Calculated properties

rock-salt CaS (Fm-3m), (001) surface, 8.5 Å film by PBE -> CBM depth below vacuum 2.10 eV